Calculated properties

CoBa2S2Br2 in I4/mmm, tetragonal, ferromagnetically ordered
functional: revPBE
remark: doubtful
magnetic moment per atom: 0.32 μB per atom